When a surface Ga atom (bonded to 3 O, and to C of the adsorbate; 2.0 Å below the adsorbate-free surface's top heavy atom) beside reacted AlEt3 (split into C4H10Al (on O) and C2H5 (on Ga)) on amorphous InGaZnO4 surface with OH at an areal density of 6.9 nm⁻² (adsorbed at an areal density of 0.86/nm²) is calculated with r²SCAN ΔSCF on r²SCAN+rVV10 geometries (remark: its lab check passed, but had no case like this; one small patch, and a learned potential made the glass; the surface is metastable, as it has a lower form; other products may be lower), the XPS chemical shift of Ga 2p3/2 from the substrate component is -0.11 eV, the initial-state contribution to the Ga 2p3/2 core-level shift relative to the substrate peak is -0.07 eV and the final-state (screening) contribution to the Ga 2p3/2 binding energy shift from the substrate line is -0.04 eV.